Computed values

adsorbate-free Ru(0001), band of the antisymmetric C-H stretch of CH3 bonded to N (the highest in wavenumber of 3 such; 2 modes per cell) at the reacting site after the step Ta(NMe2)5 → Ta(NMe2)4* + NMe2*, cell area 1.0 nm²
functional: DFT-PBEsol
remark: such values missed their lab check in r2SCAN+rVV10; another conformer than in r2SCAN+rVV10; the product may have lower forms
harmonic wavenumber (intensity-weighted mean): 3030 cm-1

a-InGaO (In:Ga = 1:2), O atom (bonded to 1 In and 3 Ga; to 1 In and 2 Ga without the defect; 3.33 Å from the defect) at an O vacancy (charge +2; the missing O was bonded to 3 Ga; nearest metals Ga at 1.9 Å, Ga at 2.2 Å, Ga at 2.6 Å, In at 2.8 Å and Ga at 3.1 Å)
functional: DFT-r2SCAN
remark: such values missed their lab check; a learned potential made the glass; includes a lasting rearrangement of the glass; the sign means little, as η is near 1
quadrupole coupling C_Q of ¹⁷O: -1.71 MHz
field-gradient asymmetry η: 0.90

Rh (Fm-3m, #225), cleavage along a (111) plane doped with Fe at Rh sites, Γ_Fe = 4.0 nm⁻² (1 per 4 primitive 2D cells), cell charge q = 0, cleaved between atomic planes spaced by 2.19 Å
functional: DFT-r2SCAN
remark: r2SCAN probably overstates the clean faces' magnetism
rigid separation energy (rigidly separated, far apart): 4.606 J/m²

C(ads) on the Sc-terminated (010) face of ScSi, c < a < b, 1.7 C nm⁻², lowest-energy position
functional: r2SCAN+rVV10 on rescaled rev-vdW-DF2 geometries
remark: the same calculation in rev-vdW-DF2 missed its lab check on pure metals
adsorption energy (C taken from gaseous CH4 minus 2 H2, negative if exothermic): 2.67 eV

Ti2AlC (P63/mmc), Rh migration by the vacancy mechanism, on Al's site, paired with a vacancy of Al
functional: DFT-r2SCAN
remark: this method missed its lab check
activation energy of diffusion at a fixed vacancy concentration: 0.65 eV

hafnon (HfSiO4), W replacing Si (W_Si)
functional: DD-RSH-CAM
zero phonon line (electron capture at charge +2): 4.60 eV
relaxation energy (electron capture at charge +2): 1.44 eV
mean phonon energy (electron capture at charge +2): 96 meV
lower bound on the Huang Rhys factor (electron capture at charge +2): 15.0
classical barrier to nonradiative capture (electron capture at charge +2): 1.74 eV
emission peak if radiative (electron capture at charge +2): 3.16 eV

metathesis reaction In(C2H5)2F + Zn(C2H5)2 → In(C2H5)3 + Zn(C2H5)F in the gas phase
functional: transition-state theory with Eckart tunneling on PW6B95-D3(BJ)//ωB97X-D3(BJ)
remark: not checked against measurements; part of the path wasn't followed, so the barrier may be higher; overstated, as the saddle lies below the reactants
log10 of the rate constant in cm³ molecule⁻¹ s⁻¹ (100 °C, high-pressure limit): -11.6
log10 of the rate constant in cm³ molecule⁻¹ s⁻¹ (200 °C, high-pressure limit): -11.4
log10 of the rate constant in cm³ molecule⁻¹ s⁻¹ (300 °C, high-pressure limit): -11.7
log10 of the rate constant in cm³ molecule⁻¹ s⁻¹ (400 °C, high-pressure limit): -12.2

initially pristine α-Al2O3(1-102) with HF adsorbed at 12.3 nm⁻², reaction HF(g) → HF(surface, split or whole), 1.22 nm² surface cell
functional: HSE06//r2SCAN+rVV10
remark: not checked against measurements; a rebuilt layer, which a real surface needn't reach
mean reaction energy (from zero up to this coverage): -1.52 eV
mean reaction energy (from 8.2 per nm² up to this coverage): -0.70 eV

AB-type Pt-on-Pt(111) thermal ALD (A = Pt(acac)2, B = (CH3)2NNH2), doses: 10 Pa for 2 s then 100 Pa for 10 s, with 5 s purges, acac: acetylacetonate
functional: a mean-field microkinetic model on rev-vdW-DF2 (worse than guessing on published processes)
remark: this model missed its lab check; the model has no sink for the precursor's carbon, so any that stays limits growth; self-limited growth, with solid C favoured
net Pt growth per cycle (300 °C): 0.43 atoms/nm²
net Pt growth per cycle (400 °C): 1.1 atoms/nm²

cubic diamond (C), O–Sn complex (O_C–Sn_C), charge +1, Cs symmetry, atom: the defect's O, with 2 C and 1 Sn as neighbours
functional: HSE06 at r2SCAN's lattice
single-atom (Einstein) wavenumber (stiffest axis, with all other atoms held): 913 cm-1

baddeleyite-type HfO2, C–Ca complex (C_O–Ca_Hf), charge -1, spin 1/2, on the O site with 3 Hf at a mean 2.08 Å, about C1 symmetry, nucleus: Hf with 7 O at 2.04 to 2.23 Å, 3.11 Å from the atom with the most spin
functional: DFT-HSE06
remark: the isotropic part lacks core polarization
isotropic ¹⁷⁷Hf hyperfine coupling a: 24.8 MHz
axial ¹⁷⁷Hf hyperfine coupling b (A∥ = a + 2b): 1.72 MHz

Zn-site-doped ZnO (P63mc, [Hf]/([Hf]+[Zn]) = 6.25%, N_Hf = 2.6×10²¹ cm⁻³), ordered doping, neutral 3m-symmetry centers, lattice parameters constrained to undoped r2SCAN values, excluding spin-orbit coupling
functional: HSE06 on r2SCAN geometries
remark: this method missed its lab check; another form is close in energy, and other methods may prefer it; the Fermi level is uncertain
Fermi level above the valence band edge: 4.384 eV
rise of the absorption edge: 2.231 eV